When Si₃Ge(112) [diamond structure (110)]/InS(100) is calculated with r²SCAN+rVV10 with HSE06 band edges, the valence offset (film less substrate) is 1.67 eV and the conduction offset (film less substrate) is 0.60 eV.
When a CuAlSe₂(101)/tetragonal GeO₂(110) stack is calculated with r²SCAN+rVV10, the work of separation is 1.06 J/m², the shortest distance across is 1.89 Å and the interface dipole is 0.11 eV.
When Si(111) contacted by Nb₂Se₃ is calculated with r2SCAN meta-GGA, the interface energy is 0.79 J/m².
We ran r2SCAN meta-GGA on ErS on Ga2AsSb(001) and found that its interface energy is -0.11 J/m².
When a film of ThTe(100) on Zn₂SnO₄(001) [spinel (100)] is calculated with r²SCAN+rVV10 with HSE06 band edges (remark: this method failed a lab check: a barrier's change between two metals on one substrate), the electron barrier is -0.21 eV and the hole barrier is 3.02 eV.
We ran r²SCAN+rVV10 with HSE06 band edges on FeP₂(101)/LiCl(100) and found that its valence offset (film less substrate) is 3.05 eV and its conduction offset (film less substrate) is -3.23 eV.
When Pnma NiSi(111) on C2/m As2Te3(001) is calculated with r²SCAN+rVV10 with HSE06 band edges (remark: this method failed a lab check: a barrier's change between two metals on one substrate), the electron barrier is 0.16 eV and the hole barrier is 0.50 eV.
When a cubic C(111)/NiSi₂(111) stack is calculated with r²SCAN+rVV10 (remark: this method missed its lab check), the static permittivity of the film along the normal is 5.86.
We ran r²SCAN+rVV10 with dielectric-dependent hybrid r²SCAN band edges on F-43m CdTe(100) on P3121 Te(10-10) (remark: this method missed its lab check) and found that its valence offset (film less substrate) is -0.39 eV and its conduction offset (film less substrate) is 0.98 eV. Experiment gives the interface of Te with CdTe a valence band offset of 0.87 eV (Te's edge is the higher, film, 2 nm Te on 2.4 um CdTe, XPS/UPS core-level).
When a film of PtGe(001) on Pr₂O₂Te(101) is calculated with r²SCAN+rVV10 with HSE06 band edges (remark: this method failed a lab check: a barrier's change between two metals on one substrate; 4f levels left out), the electron barrier is 1.62 eV and the hole barrier is 0.63 eV.
When a GeS(100)/BaAl₂O₄(0001) stack is calculated with r²SCAN+rVV10, the work of separation is 0.77 J/m², the shortest distance across is 1.91 Å and the interface dipole is 2.84 eV.
We ran r²SCAN+rVV10 with HSE06 band edges on HgCdTe₂(001) [zincblende (100)]/NaScO₂(101̄4) and found that its valence offset (film less substrate) is 1.99 eV and its conduction offset (film less substrate) is -3.36 eV.